According to r²SCAN, Au1 P1 Sr1 (No. 187) has a B0 of 71 GPa.
At the r2SCAN+rVV10 level, Ag1 In1 Mg2 Te4 (No. 121) shows a B0 of 41 GPa.